We ran r2SCAN on the (110) surface of BiInO3 [Pna21] (ending in half a plane of Bi over half a plane of O, half a plane of Bi and 2 O, from the bulk band edges) and found that its electron affinity χ is 2.18 eV.
When a (021)-oriented La3SbSe6 surface [Cmc21] (terminated by Se over Sb, from the bulk band edges) is calculated with r2SCAN+rVV10, the electron affinity χ is 3.85 eV.
When a (001)-oriented KPdPS4 surface [P42/mnm] (terminated by a half-occupied layer of K over S, from the bulk band edges) is calculated with HSE06, the electron affinity χ is 2.21 eV.
We ran HSE06 on a (10-11)-oriented beta-beryllium nitride surface (terminated by a half-occupied layer of N over 2 Be, from the bulk band edges) and found that its electron affinity χ is 1.01 eV.
When the (100) surface of CaSb2O4 [C2/m] (ending in Sb over SbO2, from the bulk band edges) is calculated with r2SCAN+rVV10, the electron affinity χ is 2.18 eV.
We ran HSE06 on a (10-12)-oriented CdZnSeS surface [P3m1] (terminated by a half-occupied layer of S over Cd, from the bulk band edges) and found that its electron affinity χ is 4.92 eV.
We ran HSE06 on a (001)-oriented double perovskite NaNd2IrO6 surface (terminated by 0.5 O (out of 2 O) over NdO, NdO, 2 O, NaIr, 2 O, NdO, NdO, 2 O and NaIr, from the bulk band edges) (remark: 4f levels left out) and found that its electron affinity χ is 4.10 eV.
When a (110)-oriented MnTi2O4 surface [I41/a] (terminated by Mn over O, from the bulk band edges) is calculated with r2SCAN+U, the electron affinity χ is 3.34 eV.
When a (11-1)-oriented Ag2GeTe3 surface [Cc] (terminated by Ag over Ag and Te, from the bulk band edges) is calculated with HSE06, the electron affinity χ is 4.84 eV.
We ran HSE06 on a (010)-oriented Ag2CdZn3Ga2S8 surface [P1] (terminated by AgS over GaS, from the bulk band edges) and found that its electron affinity χ is 4.09 eV.
When a (100)-oriented cadmium formate dihydrate surface [P21/c] (terminated by H over O and H, from the bulk band edges) is calculated with r2SCAN+rVV10, the electron affinity χ is 1.43 eV.
We ran r2SCAN+rVV10 on a (010)-oriented perovskite barium zirconium sulfide surface [Pnma] (terminated by S over Zr, from the bulk band edges) and found that its electron affinity χ is 5.11 eV.
We ran HSE06 on a (101)-oriented Ba2GeSb4S10 surface [P42/mbc] (terminated by a half-occupied layer of Ba over a half-occupied layer of S, a half-occupied layer of Ba and SbS, from the bulk band edges) and found that its electron affinity χ is 3.14 eV.
We ran HSE06 on a (110)-oriented Ge2O3F2 surface [P-1] (terminated by O over F (out of GeF), a half-occupied layer of F, Ge (out of GeF), Ge, O and O, from the bulk band edges) and found that its electron affinity χ is 5.74 eV.
When a (010)-oriented mercury(II) cyanamide surface [P21/c] (terminated by CN2 over Hg, from the bulk band edges) is calculated with r2SCAN+rVV10, the electron affinity χ is 4.50 eV.
When a (100)-oriented Tb3Cu3Sb4 surface [I-43d] (terminated by a half-occupied layer of Tb2Cu2 over 2 Sb, from the bulk band edges) is calculated with r2SCAN (remark: 4f levels left out), the electron affinity χ is 3.61 eV.